{"formula": "Ba₃Sr₄O₇", "sg": "#71", "xc": "harmonic phonons in HSE06 (as a correction to r2SCAN's)", "one-dimensional root-mean-square displacement of barium at 298 K (HSE06) [angstrom]": 0.087, "average vibrational frequency of Ba (HSE06) [cm^-1]": 105}